First-principles data

We ran ωB97M-V/SMD//B3LYP-D4 on the oxidation of the Ge–Ge bond in the germanium cluster model GeH$_2$(GeH$_3$)–GeH$_3$ by peracetic acid in aqueous solution (oxidation in a single elementary step, 1 molar etchant, 3 more waters included explicitly) (remark: this method missed its lab check; probably too high, as this functional overestimates saddles with a long O-O bond) and found that its activation Gibbs energy ΔG‡ with respect to separated reactants, 2 Ge–O bonds forming as Ge–Ge and O–O bonds break, with H transfer, 25 °C is 146.5 kJ mol⁻¹.
When the aqueous oxidation of the Ge-Sn bond of GeH2(OH)-SnH3 (a cluster model of GeSn) by peracetic acid (3 further explicit waters, etchant at 1 mol/L, one-step oxidation) is calculated with ωB97M-V/C-PCM//B3LYP-D4 (remark: this method missed its lab check), the G$_{TS}$ − G$_{reactants}$ (separated reactants) for forming Ge-O and Sn-O, breaking Ge-Sn and O-O and transferring H, at 25 °C is 124.9 kJ mol⁻¹.
We ran ωB97M-V/C-PCM//B3LYP-D4 on acidic Hf–N hydrolysis of Hf(OH)$_3$-NHHf(OH)$_3$ (oxidized Hf nitride surface cluster) with H$_3$O⁺(aq) (explicit solvation by 3 extra waters, 1 molar etchant, hydrolytic mechanism) (remark: this method missed its lab check; the vibrations don't confirm a saddle; includes the metal's uptake of water; the metal may hold too few waters; forms with a further bridge, which can be much lower, were left out) and found that its ΔG(separated reactants → TS) at 25 °C for Hf–N rupture is -169.6 kJ mol⁻¹.
We ran LC-ωPBE-D3(BJ)/SMD//B3LYP-D4 on Ge-Si bond oxidation by H$_2$O$_2$ + H$_3$O⁺ (aqueous, GeH$_2$(SiH$_3$)-SiH$_3$ cluster as a model for SiGe) (microsolvated by 3 additional waters, 1 M etchant with its components preassociated, oxidation in a single step) (remark: this method missed its lab check) and found that its relative Gibbs energy of the TS referenced to separated reactants (Ge-O forms, Si-O forms, Ge-Si breaks, O-O breaks, 2 H transfers, 25 °C) is 145.8 kJ mol⁻¹.
We ran ωB97M-V/SMD//B3LYP-D4 on the Si–Br bond-breaking reaction of Si(SiH$_3$)$_3$–Br, a cluster model for Si following halogen-based etching, with OH⁻(aq) (2 more waters included explicitly, 1 mol dm⁻³ etchant, proceeds directly with no adduct) (remark: this method missed its lab check; no saddle was found, so a constrained structure stands in for it) and found that its ΔG$_{TS}$ vs. isolated reactants (Si–O formation + Si–Br scission, T = 25 °C) is 32.3 kJ mol⁻¹.
We ran r2SCAN-D4/SMD//B3LYP-D4 on the aqueous cleavage of the Zn-O bond of Zn(OH)(H2O)2-OZn(OH)(H2O)2 (a cluster model of an oxide of In, Ga, Zn or Sn, such as IGZO or ITO) by water (helped by NH3) (explicit solvation by 3 extra waters, 1 molar etchant, hydrolytic mechanism) (remark: this method missed its lab check; includes the metal's uptake of water; the metal may hold too few waters; forms with a further bridge, which can be much lower, were left out) and found that its ΔG(separated reactants → TS) at 25 °C for Zn–O rupture is 3.5 kJ mol⁻¹.
We ran ωB97M-V/SMD//B3LYP-D4 on the aqueous oxidation of the Si-H bond of Si-H on the dimer of a nine-atom cage cut from Si(100) and capped with H (a cluster model of silicon) by peracetic acid (oxidation in a single elementary step, 1 molar etchant, 3 more waters included explicitly) (remark: this method missed its lab check) and found that its TS free energy vs. isolated reactants (Si-O and H-O made, Si-H and O-O broken, with H transfer) at 25 °C is 135.5 kJ mol⁻¹.
When hydrolysis of the Zr–O bond in the ZrO$_2$ cluster model Zr(OH)$_3$-OZr(OH)$_3$ by H2O in aqueous solution (hydrolytic cleavage in neat water with 2 additional explicit waters) is calculated with ωB97M-V/SMD//B3LYP-D4 (remark: this method missed its lab check; in ωB97M-V/SMD it lies below a neighboring minimum, so is no barrier from that side; includes the metal's uptake of water; the metal may hold too few waters; forms with a further bridge, which can be much lower, were left out), the ΔG(separated reactants → TS) at 25 °C for Zr–O rupture is -13.4 kJ mol⁻¹.
We ran LC-ωPBE-D3(BJ)/SMD//B3LYP-D4 on In-O bond breaking by OH⁻(aq) in In$_2$O$_3$ modeled as an InF$_2$(H$_2$O)-OIn(OH)$_2$(H$_2$O) cluster (explicit solvation by 3 extra waters, 1 molar etchant, hydrolytic mechanism) (remark: this method missed its lab check; includes the metal's uptake of water; the metal may hold too few waters; forms with a further bridge, which can be much lower, were left out) and found that its ΔG(separated reactants → TS) at 25 °C for In–O rupture is -51.0 kJ mol⁻¹ and its ΔG of the product complex vs. separated reactants (25 °C) is -57.8 kJ mol⁻¹.